At the PET-OMAD-S (machine-learned potential) level, In<sub>2</sub>Ga<sub>2</sub>AlAs<sub>5</sub> in Imm2 shows a bulk modulus of 60 GPa.
At the DFT (LDA) level, Ca6SiCO2 in Fm-3m shows a bulk modulus of 75 GPa.
According to DFT-r2SCAN, Ru3RhAl4 in Im-3m has a bulk modulus of 220 GPa.
At the MACE-MPA-0 (machine-learned potential) level, CuGaW<sub>2</sub>O<sub>8</sub> in P2 shows a bulk modulus of 144 GPa.
According to SevenNet-l3i5 (machine-learned potential), Ba<sub>3</sub>Sr<sub>3</sub>Pb<sub>2</sub>O<sub>2</sub> in P-4m2 has a bulk modulus of 35 GPa.
At the DFT (LDA) level, K<sub>2</sub>O<sub>6</sub>BrCl in R3m shows a bulk modulus of 29 GPa.
At the Stillinger-Weber (force field) level, Cd<sub>3</sub>Hg<sub>5</sub>Zn<sub>2</sub>Te<sub>10</sub> in P1 shows a bulk modulus of 44 GPa.
According to DFT-PBEsol, Sc<sub>4</sub>AlRu<sub>3</sub> in Im-3m has a bulk modulus of 137 GPa.
According to DFT-PBEsol, Mn3MgC in Pm-3m (remark: doubtful) has a bulk modulus of 108 GPa.
At the DFT-PBEsol level, TaNbAl6 in C2/m shows a bulk modulus of 136 GPa.
At the PET-MAD-S 1.6 (machine-learned potential) level, Ge<sub>2</sub>SnN<sub>4</sub> in R3m shows a bulk modulus of 212 GPa.
According to SevenNet-l3i5 (machine-learned potential), Sn<sub>4</sub>Se<sub>5</sub>S<sub>3</sub> in Cm has a bulk modulus of 30 GPa.
According to PET-MAD-S 1.6 (machine-learned potential), ScInAl6N8 in Cm has a bulk modulus of 178 GPa.
According to SevenNet-0 (machine-learned potential), ZnAlGaSe<sub>4</sub> in I-4 has a bulk modulus of 37 GPa.
According to MACE-MPA-0 (machine-learned potential), In<sub>4</sub>GaP<sub>3</sub>As<sub>2</sub> in R3m has a bulk modulus of 60 GPa.
At the DFT-r2SCAN level, Zn3CdO4 in P-43m shows a bulk modulus of 138 GPa.